Computed values

According to DFT (LDA), wurtzite AlN with Ca on 16.7% of the cation sites and Zr on 16.7% of the cation sites ((0001) film at -1% biaxial strain, one quasi-random Al32Ca8Zr8N48 cell, uniform polarization reversal through the layered hexagonal structure) (remark: the same calculation in r2SCAN+rVV10 missed its lab check; real films switch at far lower fields) has an intrinsic coercive field from the path's steepest slope (forward) of 28.3 MV/cm and an intrinsic coercive field from the path's steepest slope (backward) of 29.1 MV/cm. According to DFT (r2SCAN), polar orthorhombic (Pca21) HfO2 with La on 6.25% of the cation sites and compensating vacancies on 1.56% of the O sites ((111) film at +1% biaxial strain, one quasi-random Hf30La2O63 cell, uniform polarization reversal through the tetragonal structure) (remark: the same calculation in r2SCAN+rVV10 missed its lab check; real films switch at far lower fields) has an intrinsic coercive field from the path's steepest slope (forward) of 11.4 MV/cm and an intrinsic coercive field from the path's steepest slope (backward) of 9.5 MV/cm. At the r2SCAN+rVV10 level, polar Pca2₁ HfO2 containing Sc on 6.25% of cation sites together with compensating O-site vacancies on 1.56% of O sites ((111)-oriented film at 0% epitaxial strain, biaxial, one Hf30Sc2O63 special quasirandom structure, uniform switching through the t-phase) (remark: this method missed its lab check; real films switch at far lower fields) shows an intrinsic coercive field from the path's steepest slope (forward) of 16.3 MV/cm and an intrinsic coercive field from the path's steepest slope (backward) of 15.5 MV/cm. At the DFT (r2SCAN) level, (Ca, Zr)-codoped w-GaN with Ca on 16.7% and Zr on 16.7% of cation sites (Ga32Ca8Zr8N48 SQS (one configuration), (0001) film strained biaxially by 0%, homogeneous +P to -P or reverse switching through the layered hexagonal structure) (remark: the same calculation in r2SCAN+rVV10 missed its lab check; real films switch at far lower fields) shows an intrinsic coercive field from the path's steepest slope (forward) of 27.1 MV/cm and an intrinsic coercive field from the path's steepest slope (backward) of 27.6 MV/cm. At the DFT (LDA) level, wurtzite Al0.75Sc0.25N with 8.33% Be on the cation sublattice and 8.33% O on the anion sublattice (zero external stress, single Al32Sc12Be4N44O4 SQS cell, concerted ferroelectric switching via layered hexagonal geometry) (remark: the same calculation in r2SCAN+rVV10 missed its lab check; real films switch at far lower fields) shows an intrinsic coercive field from the path's steepest slope (forward) of 11.5 MV/cm and an intrinsic coercive field from the path's steepest slope (backward) of 11.1 MV/cm. According to DFT (r2SCAN), polar Pca2₁ ZrO2 containing La on 6.25% of cation sites together with compensating O-site vacancies on 1.56% of O sites (biaxially strained (+1%) (001) film, single Zr30La2O63 SQS, coherent polarization reversal, O-crossing path through Pbcm (cation planes traversed)) (remark: the same calculation in r2SCAN+rVV10 missed its lab check; real films switch at far lower fields) has an intrinsic coercive field from the path's steepest slope (forward) of 14.8 MV/cm and an intrinsic coercive field from the path's steepest slope (backward) of 14.6 MV/cm. At the DFT (r2SCAN) level, polar Pca2₁ ZrO2 containing Er on 6.25% of cation sites together with compensating O-site vacancies on 1.56% of O sites (biaxially strained (+2%) (001) film, single Zr30Er2O63 SQS, coherent polarization reversal, O-crossing path through Pbcm (cation planes traversed)) (remark: the same calculation in r2SCAN+rVV10 missed its lab check; real films switch at far lower fields) shows an intrinsic coercive field from the path's steepest slope (forward) of 15.8 MV/cm and an intrinsic coercive field from the path's steepest slope (backward) of 15.1 MV/cm. At the DFT-PBEsol level, polar Pca2₁ ZrO2 containing In on 6.25% of cation sites together with compensating O-site vacancies on 1.56% of O sites (biaxially strained (+2%) (111) film, single Zr30In2O63 SQS, coherent polarization reversal, O-crossing path through Pbcm (cation planes traversed)) (remark: the same calculation in r2SCAN+rVV10 missed its lab check; real films switch at far lower fields) shows an intrinsic coercive field from the path's steepest slope (forward) of 15.6 MV/cm and an intrinsic coercive field from the path's steepest slope (backward) of 16.6 MV/cm. According to r2SCAN+rVV10, polar orthorhombic (Pca21) HfO2 with Ti on 12.5% of the cation sites ((111) film at 0% biaxial strain, one quasi-random Hf28Ti4O64 cell, uniform polarization reversal through the tetragonal structure) (remark: this method missed its lab check; the tetragonal structure is distorted; real films switch at far lower fields) has an intrinsic coercive field from the path's steepest slope (forward) of 11.0 MV/cm and an intrinsic coercive field from the path's steepest slope (backward) of 15.2 MV/cm. At the DFT (r2SCAN) level, polar Pca2₁ Hf0.5Zr0.5O2 containing Sr on 6.25% of cation sites together with compensating O-site vacancies on 3.12% of O sites (biaxially strained (0%) (111) film, single Hf15Zr15Sr2O62 SQS, coherent polarization reversal, O-crossing path through Pbcm (cation planes traversed)) (remark: the same calculation in r2SCAN+rVV10 missed its lab check; real films switch at far lower fields) shows an intrinsic coercive field from the path's steepest slope (forward) of 18.1 MV/cm and an intrinsic coercive field from the path's steepest slope (backward) of 17.5 MV/cm. According to DFT-PBEsol, Pca21-phase Hf0.5Zr0.5O2 doped with 3.12% Al and 3.12% Gd (cation-site basis) and containing 1.56% compensating O vacancies (O-site basis) (stress-free, single Hf15Zr15AlGdO63 special quasirandom structure, collective polarization reversal through the Pbcm intermediate with oxygen crossing the cation planes) (remark: the same calculation in r2SCAN+rVV10 missed its lab check; real films switch at far lower fields) has an intrinsic coercive field from the path's steepest slope (forward) of 14.4 MV/cm and an intrinsic coercive field from the path's steepest slope (backward) of 14.1 MV/cm. At the r2SCAN+rVV10 level, polar orthorhombic (Pca21) Hf0.5Zr0.5O2 with Be on 3.12% of the cation sites and compensating vacancies on 1.56% of the O sites ((111) film at 0% biaxial strain, one quasi-random Zr16Hf15BeO63 cell, uniform polarization reversal with oxygen crossing the cation planes, through Pbcm) (remark: this method missed its lab check; real films switch at far lower fields) shows an intrinsic coercive field from the path's steepest slope (forward) of 14.5 MV/cm and an intrinsic coercive field from the path's steepest slope (backward) of 14.6 MV/cm. At the DFT (LDA) level, Sr/Ta co-substituted Pca2₁ ZrO2 (Sr on 3.12% of cation sites, Ta on 6.25% of cation sites) (stress-free, single Zr29Ta2SrO64 special quasirandom structure, collective polarization reversal through the Pbcm intermediate with oxygen crossing the cation planes) (remark: the same calculation in r2SCAN+rVV10 missed its lab check; real films switch at far lower fields) shows an intrinsic coercive field from the path's steepest slope (forward) of 15.5 MV/cm and an intrinsic coercive field from the path's steepest slope (backward) of 15.8 MV/cm. According to DFT (r2SCAN), (Ca, Sn)-codoped w-GaN with Ca on 25% and Sn on 25% of cation sites (zero external stress, single Ga24Ca12Sn12N48 SQS cell, concerted ferroelectric switching via layered hexagonal geometry) (remark: the same calculation in r2SCAN+rVV10 missed its lab check; real films switch at far lower fields) has an intrinsic coercive field from the path's steepest slope (forward) of 24.9 MV/cm and an intrinsic coercive field from the path's steepest slope (backward) of 22.4 MV/cm.